Calculated properties

Q: What does HSE06-D3(BJ)//r2SCAN+rVV10 give for the reaction O-H* + MoO2Cl2 → O-MoO2Cl* + HCl at a full inhibitor layer of butylphosphonic acid (bound by BuPO3H2 + OH* → PC4H10O3* + H2O; 1.4 per nm²), less one molecule per cell, on amorphous WO3 with 4.1 OH per nm² (a model of tungsten's native oxide) (1.46 nm² cell) (remark: not checked against measurements; a lower path may exist; from a constrained structure, not a true saddle; one patch of a glass that a learned potential made; the constraint may raise the top)?
A: The transition-state energy referenced to the reactants at infinite separation is -0.09 eV, the E_a from the adsorbed state is 0.86 eV and the increase in TS energy caused by the inhibitor, relative to the uninhibited surface, each at its best site is 0.23 eV.

Task: estimate the transition-state theory on optB88-vdW//r2SCAN+rVV10 result for HfCl4 adsorbed on a full inhibitor layer of pyridine (bound by pyridine → C5H4N* + ½ H2; 5.2 per nm²) on bare cubic TaN(100), distorted (simulation cell cross-section 1.54 nm²) (remark: not checked against measurements; its electronic state is in doubt; the ideal slab's distortion is peculiar to this cell; the reference layer relaxed to a lower form; with estimated vibrations).
Answer: 150 °C rate constant for desorption as the intact molecule, as log10(k/s⁻¹) 11.9 and 250 °C rate constant for desorption as the intact molecule, as log10(k/s⁻¹) 12.8

Q: What does transition-state theory on r2SCAN+rVV10 give for bis(ethylbenzene)molybdenum adsorbed on β-Si3N4(0001) with mixed OH/NH termination (6.0 and 6.0 groups per nm², respectively) (simulation cell cross-section 1.50 nm²) (remark: not checked against measurements; the slab has a lower form)?
A: The activation energy of non-dissociative desorption at 250 °C (Arrhenius) is 0.81 eV, the log10 of the frequency factor for molecular desorption in s⁻¹ at 250 °C is 18.2, the 150 °C rate constant for desorption as the intact molecule, as log10(k/s⁻¹) is 8.6, the 250 °C rate constant for desorption as the intact molecule, as log10(k/s⁻¹) is 10.4, the 350 °C rate constant for desorption as the intact molecule, as log10(k/s⁻¹) is 11.6 and the 450 °C rate constant for desorption as the intact molecule, as log10(k/s⁻¹) is 12.5.

Task: estimate the r2SCAN+rVV10 result for the reaction O-[C3H9Si]* + ZrCp(NMe2)3 → O-Zr(C5H5)(NMe2)2* + [C3H9Si]NMe2 (ZrCp(NMe2)3 = (cyclopentadienyl)tris(dimethylamido)zirconium) at a full inhibitor layer of (dimethylamino)trimethylsilane (bound by SiMe3(NMe2) + H* → SiC3H9* + C2H7N; 2.8 per nm²), less one molecule per cell, on a-SiO2 (4.1 OH/nm²) (simulation cell cross-section 1.45 nm²) (remark: not checked against measurements; a higher saddle may lie on the way; from a constrained structure, not a true saddle; one patch of a glass that a learned potential made; the slab has a lower form).
Answer: transition-state energy referenced to the reactants at infinite separation 1.96 eV and E_a from the adsorbed state 2.70 eV

Task: estimate the transition-state theory on r2SCAN+rVV10 result for the reaction [C6H4N3]* + Mo(CO)6 → [C6H4N3]Mo(CO)5* + CO at a full inhibitor layer of benzotriazole (bound by benzotriazole → C6H4N3* + ½ H2; 5.0 per nm²), less one molecule per cell, on bare TiN(100) (1.78 nm² cell, gas at 10 Pa) (remark: not checked against measurements; from a constrained structure, not a true saddle; the final products' energy is unknown; with estimated vibrations).
Answer: log10(r_net / s⁻¹) per site at 150 °C, competing reactions neglected -49.0, log10(r_net / s⁻¹) per site at 250 °C, competing reactions neglected -40.0 and log10(r_net / s⁻¹) per site at 350 °C, competing reactions neglected -33.9

Q: What does optB88-vdW//r2SCAN+rVV10 give for the reaction HfCp2Cl2 → Hf(C5H5)2Cl* + Cl* (HfCp2Cl2 = dichlorobis(cyclopentadienyl)hafnium) at a full inhibitor layer of butanethiol (bound by BuSH → C4H9S* + ½ H2; 6.1 per nm²), less one molecule per cell, on bare W(110) slab (simulation cell cross-section 1.48 nm²) (remark: not checked against measurements; a product has no bond to the surface, and might desorb; the reference layer relaxed to a lower form)?
A: The reaction energy to the adsorbed products, relative to the separated reactants is 0.49 eV.

Task: estimate the transition-state theory on r2SCAN+rVV10 result for the reaction [C6H5N]H* + HfCl4 → [C6H5N]HfCl3* + HCl at a full inhibitor layer of aniline (bound by aniline → C6H6N* + H*; 1.7 per nm²), less one molecule per cell, on bare a-HfO2 (1.19 nm² surface unit cell, gas-phase pressure of 10 Pa) (remark: not checked against measurements; from a constrained structure, not a true saddle; one patch of a glass that a learned potential made; the reference layer relaxed to a lower form; the true top may be higher; with estimated vibrations).
Answer: log10(r_net / s⁻¹) per site at 150 °C, competing reactions neglected -9.1, log10(r_net / s⁻¹) per site at 250 °C, competing reactions neglected -4.9 and log10(r_net / s⁻¹) per site at 350 °C, competing reactions neglected -2.0

Task: estimate the transition-state theory on r2SCAN+rVV10 result for the reaction O-H* + Hf(NMe2)4 → O-Hf(NMe2)3* + HNMe2 (Hf(NMe2)4 = tetrakis(dimethylamido)hafnium) at a full inhibitor layer of bis(dimethylamino)dimethylsilane (bound by SiMe2(NMe2)2 + H* → SiC4H12N* + C2H7N; 2.0 per nm²), less one molecule per cell, on amorphous MoO3 slab with a surface OH density of 4.1 per nm², modeling the native oxide on molybdenum (1.46 nm² surface unit cell, gas-phase pressure of 10 Pa) (remark: not checked against measurements; from a constrained structure, not a true saddle; its electronic state is in doubt; one patch of a glass that a learned potential made; with estimated vibrations).
Answer: Arrhenius activation energy at 250 °C, relative to the adsorbed state 0.32 eV, log10(ν / s⁻¹) of the reaction out of the adsorbed state at 250 °C 13.6, log10 of the first-order rate constant for reaction of the adsorbed species, in s⁻¹, at 250 °C 10.5, lg(k_rev/s⁻¹), T = 250 °C 1.2 and log10 of the reaction probability per surface collision at 250 °C 0.0

Q: What does r2SCAN+rVV10 give for the reaction Hf(NEtMe)4 → C12H31HfN4* + H* (by C-H scission; Hf(NEtMe)4 = tetrakis(ethylmethylamido)hafnium) on clean (110) surface of NiAl (simulation cell cross-section 0.92 nm²) (remark: this method missed its lab check on barriers; crowded by its periodic images)?
A: The E_a from the adsorbed state is 0.82 eV and the transition-state energy referenced to the reactants at infinite separation is -1.37 eV.

Q: What does optB88-vdW//r2SCAN+rVV10 give for the reaction Hf(MeCp)2Me2 → C14H19Hf* + H* (by C-H scission; Hf(MeCp)2Me2 = dimethylbis(methylcyclopentadienyl)hafnium) on bare Cu(111) (1.48 nm² cell) (remark: not checked against measurements)?
A: The reaction energy to the adsorbed products, relative to the separated reactants is -0.34 eV.

Q: What does transition-state theory on optB88-vdW//r2SCAN+rVV10 give for the reaction [C5H14NSi]* + CoCp2 → C5H5* + [C5H14NSi]Co(C5H5)* (CoCp2 = bis(cyclopentadienyl)cobalt) at a full inhibitor layer of (dimethylamino)trimethylsilane (bound by SiMe3(NMe2) → SiC5H14N* + ½ H2; 1.9 per nm²) on bare Ru(0001) (1.57 nm² cell, gas at 10 Pa) (remark: not checked against measurements; from a constrained structure, not a true saddle; its electronic state is in doubt; with estimated vibrations)?
A: The log10 of the first-order rate constant for reaction of the adsorbed species, in s⁻¹, at 250 °C is -25.5.

Task: estimate the r2SCAN+rVV10 result for the reaction MoOF3* + H2 → MoHF3(OH)* on amorphous Ta2O5 with 4.7 OH per nm², carrying the product of O-H* + MoOF4 → O-MoOF3* + HF (1.27 nm² cell) (remark: one patch of a glass that a learned potential made; the precursor's own reaction is doubtful; the slab has a lower form).
Answer: QTAIM charge of the reacting Mo atom at the transition state 2.86 e and QTAIM charge of the reacting O atom at the transition state -0.85 e

Task: estimate the transition-state theory on r2SCAN+rVV10 result for the reaction [C4H12O3Si]* + Mo(CO)6 → [C4H12O3Si]Mo(CO)5* + CO at a full inhibitor layer of butyltrihydroxysilane (bound by Si(nBu)(OH)3 → SiC4H11O3* + ½ H2; 5.2 per nm²) on bare Mo(110) slab (1.54 nm² surface unit cell, gas-phase pressure of 10 Pa) (remark: not checked against measurements; from a constrained structure, not a true saddle; the reference layer relaxed to a lower form; with estimated vibrations).
Answer: Arrhenius activation energy at 250 °C, relative to the adsorbed state 4.73 eV, log10(ν / s⁻¹) of the reaction out of the adsorbed state at 250 °C 9.0, log10 of the first-order rate constant for reaction of the adsorbed species, in s⁻¹, at 250 °C -36.6 and log10 of the reaction probability per surface collision at 250 °C -50.3

Q: What does transition-state theory on optB88-vdW//r2SCAN+rVV10 give for the reaction C5H14NSi* → CH3* + C4H11NSi* at a full inhibitor layer of (dimethylamino)trimethylsilane (bound by SiMe3(NMe2) → SiC5H14N* + ½ H2; 2.0 per nm²) on bare Co(0001) (1.47 nm² cell) (remark: r2SCAN+rVV10 missed its lab check on layers' densities and losses; the products may lie far above their lowest places; with estimated vibrations)?
A: The lg(k_rev/s⁻¹), T = 250 °C is 5.9.

Task: estimate the transition-state theory on rev-vdW-DF2//r2SCAN+rVV10 result for the reaction O-H* + SiMe2Cl2 → O-SiMe2Cl* + HCl (SiMe2Cl2 = dichlorodimethylsilane) on a-Al2O3 (7.2 OH/nm²) (1.11 nm² surface unit cell, gas-phase pressure of 10 Pa) (remark: this method missed its lab check on sticking probabilities; a lower path may exist; an adduct forms first, over the path's highest saddle; one patch of a glass that a learned potential made; the slab has a lower form).
Answer: log10 of the reaction probability per surface collision at 250 °C -4.9

Q: What does transition-state theory on r2SCAN+rVV10 give for HfCl4 adsorbed on a full inhibitor layer of acetylacetone (enol) (bound by Hacac + OH* → C5H7O2* + H2O; 2.8 per nm²), less one molecule per cell, on OH-covered Cu2O(100) (5.6 bridging OH per nm²), a model for native Cu oxide (1.43 nm² surface unit cell, gas-phase pressure of 10 Pa) (remark: not checked against measurements; with estimated vibrations)?
A: The log10 of the equilibrium fractional coverage by the intact molecule at 250 °C, ignoring reactions is 0.0.

Q: What does rev-vdW-DF2//r2SCAN+rVV10 give for the reaction MoOF3* + H2 → MoHF3(OH)* on O-MoOF3*-bearing hydroxylated monoclinic ZrO2(-111) (4.5 bridging OH per nm²), from O-H* + MoOF4 → O-MoOF3* + HF (simulation cell cross-section 1.33 nm²) (remark: not checked against measurements; includes a rearrangement of the surface)?
A: The E_a from the adsorbed state is 1.45 eV.

Task: estimate the transition-state theory on ωB97M-V//r2SCAN+rVV10 result for the reaction Si-H* + Ru(dmbd)(CO)3 → Si-Ru(CO)3(dmbd·H)* (Ru(dmbd)(CO)3 = tricarbonyl(2,3-dimethylbutadiene)ruthenium) on Si(100)-2×1 fully covered by H–Si–Si–OH dimers with the same orientation along the row (1.18 nm² surface unit cell, gas-phase pressure of 10 Pa) (remark: r2SCAN+rVV10 missed its lab check on sticking probabilities; the product can fall back, so it assumes a further step that takes 1 s; the saddle may be that of another motion; with estimated vibrations).
Answer: log10(r_net / s⁻¹) per site at 150 °C, competing reactions neglected -13.1, log10(r_net / s⁻¹) per site at 250 °C, competing reactions neglected -11.5, log10(r_net / s⁻¹) per site at 350 °C, competing reactions neglected -12.0 and log10(r_net / s⁻¹) per site at 450 °C, competing reactions neglected -12.4

Task: estimate the optB88-vdW//r2SCAN+rVV10 result for the reaction O-H* + MoCl5 → O-MoCl4* + HCl on hydroxylated hexagonal La2O3(0001), with 10.0 OH per nm² (1.20 nm² cell) (remark: not checked against measurements; the slab has a lower form; the surface has many forms, and lower ones may exist).
Answer: reaction energy to the adsorbed products, relative to the separated reactants -2.79 eV, overall reaction energy, separated reactants to separated products -2.64 eV and product desorption energy 0.14 eV

Task: estimate the rev-vdW-DF2//r2SCAN+rVV10 result for the reaction Ru(EtCp)2 → C14H17Ru* + H* (by C-H scission; Ru(EtCp)2 = bis(ethylcyclopentadienyl)ruthenium) at a full inhibitor layer of (dimethylamino)trimethylsilane (bound by SiMe3(NMe2) → SiC4H12N* + CH3*; 1.1 per nm²) on bare WC(0001), ending in W (0.88 nm² cell) (remark: not checked against measurements; an unconfirmed saddle; crowded by its periodic images).
Answer: E_a from the adsorbed state 0.78 eV

Q: What does transition-state theory on optB88-vdW//r2SCAN+rVV10 give for HfCl4 adsorbed on a full inhibitor layer of trimethoxy(propyl)silane (bound by Si(nPr)(OMe)3 + H* → SiC5H13O2* + CH4O; 2.0 per nm²) on a-TiO2 (4.1 OH/nm²) (1.46 nm² surface unit cell, gas-phase pressure of 10 Pa) (remark: not checked against measurements; it binds more strongly between the inhibitors; one patch of a glass that a learned potential made; with estimated vibrations)?
A: The log10 of the equilibrium fractional coverage by the intact molecule at 250 °C, ignoring reactions is -0.2.

Task: estimate the rev-vdW-DF2//r2SCAN+rVV10 result for the reaction Hf(NMe2)4 → C8H23HfN4* + H* (by C-H scission; Hf(NMe2)4 = tetrakis(dimethylamido)hafnium) at a full inhibitor layer of butanethiol (bound by BuSH → C4H9S* + H*; 4.4 per nm²) on bare NiSi(010), in the setting Pnma, whose b is the shortest axis (1.13 nm² cell) (remark: not checked against measurements; a product has no bond to the surface, and might desorb; the slab has a lower form).
Answer: reaction energy to the adsorbed products, relative to the separated reactants 1.10 eV

Q: What does transition-state theory on r2SCAN+rVV10 give for the reaction Ge-H* + Hf(NMe2)4 → Ge-Hf(NMe2)3* + HNMe2 (Hf(NMe2)4 = tetrakis(dimethylamido)hafnium) on Si0.5Ge0.5(100):OH,H with OH on Si and H on Ge in each dimer, alternating sides along the row (1.22 nm² surface unit cell, gas-phase pressure of 10 Pa) (remark: this method missed its lab check on sticking probabilities; one random arrangement of the alloy; with estimated vibrations)?
A: The log10(r_net / s⁻¹) per site at 150 °C, competing reactions neglected is -1.7, the log10(r_net / s⁻¹) per site at 250 °C, competing reactions neglected is -2.6, the log10(r_net / s⁻¹) per site at 350 °C, competing reactions neglected is -3.2 and the log10(r_net / s⁻¹) per site at 450 °C, competing reactions neglected is -3.6.

Task: estimate the r2SCAN+rVV10 result for bis(ethylcyclopentadienyl)ruthenium adsorbed on a full inhibitor layer of acetic acid (bound by AcOH + OH* → C2H3O2* + H2O; 3.8 per nm²) on disordered RuO2 adlayer on Ru(0001) with surface OH coverage of 3.8 per nm² (model of native RuOx on Ru) (simulation cell cross-section 1.57 nm²) (remark: not checked against measurements; one patch of a glass that a learned potential made).
Answer: adsorption energy of the intact molecule, negative when bound -1.19 eV